{"compound": "180° domain wall on the (10-10) plane in wurtzite MgS", "system": "(10-10) inversion domain boundary, IDB* structure, ε_xx = ε_yy = -3% with z ∥ c", "method": "HSE06 on r2SCAN+rVV10 geometries", "remark": "not checked against measurements", "wall energy [mJ/m²]": 95.6, "barrier for the whole wall to move one step [mJ/m²]": 259.6}
{"compound": "the 180° domain wall on (100) in polar orthorhombic (Pca21) Hf0.5Zr0.5O2", "system": "with the tetragonal pattern kept and the polar layers shifted by half a cell, cations ordered in planes that alternate along a", "method": "LDA on r2SCAN+rVV10 geometries", "remark": "not checked against measurements", "wall energy [mJ/m²]": 478.4, "barrier for the whole wall to move one step (with oxygen staying in its cation tetrahedron) [mJ/m²]": 11.5}
{"compound": "180° domain wall on the (11-20) plane in wurtzite Al0.875La0.125N", "system": "armchair polarity-inversion boundary, single sample of random alloy occupancy over 240 sites", "method": "r2SCAN+rVV10", "remark": "not checked against measurements", "wall energy [mJ/m²]": 268, "mean barrier for the wall to move one step, held flat [mJ/m²]": 258}
{"compound": "the 180° domain wall on (10-10) in R3c LiTaO3", "system": "the X wall, at -1% biaxial strain across the polar axis", "method": "HSE06 on r2SCAN+rVV10 geometries", "remark": "not checked against measurements; the cell's two walls differ", "wall energy [mJ/m²]": 86.7, "barrier for the whole wall to move one step [mJ/m²]": 11.5}
{"compound": "180° DW on (010) in o-ZrO2 (Pca21)", "system": "with the tetragonal pattern reversed and the polar layers shifted by half a cell, at -3% biaxial strain across the polar axis", "method": "PBEsol", "remark": "not checked against measurements", "wall energy [mJ/m²]": 215.5, "barrier for the whole wall to move one step (with oxygen staying in its cation tetrahedron) [mJ/m²]": 187.8, "change in polarization across the wall (with oxygen staying in its cation tetrahedron) [μC/cm²]": 128.9}
{"compound": "head-to-tail 90° domain wall on the (101) plane in Pca21 HfO2", "system": "a twin that exchanges a and c, by the operation (c,b,a)", "method": "r2SCAN+rVV10", "remark": "not checked against measurements", "wall energy [mJ/m²]": 445.6, "barrier for the whole wall to move one step (with oxygen staying in its cation tetrahedron) [mJ/m²]": 204.8, "field that removes the barrier for the whole wall to move at 0 K (with oxygen staying in its cation tetrahedron) [MV/cm]": 17, "change in polarization across the wall (with oxygen staying in its cation tetrahedron) [μC/cm²]": 75.0, "expansion across the wall [pm]": -2}
{"compound": "(11-20)-oriented 180° wall in LiNb0.250Ta0.750O3 (R3c)", "system": "the Y wall, one random arrangement of 220 sites", "method": "r2SCAN on r2SCAN+rVV10 geometries", "remark": "not checked against measurements", "wall energy [mJ/m²]": 103, "mean barrier for the wall to move one step, held flat [mJ/m²]": 26}
{"compound": "180° DW on (010) in o-Zr0.929Ti0.071O2 (Pca21)", "system": "tetragonal distortion pattern reversed across the wall, polar layers aligned, Pbca-like at the wall, single random configuration of 168 sites", "method": "LDA on r2SCAN+rVV10 geometries", "remark": "not checked against measurements", "wall energy [mJ/m²]": -22, "mean barrier for the wall to move one step, held flat (with oxygen crossing the cation plane) [mJ/m²]": 199}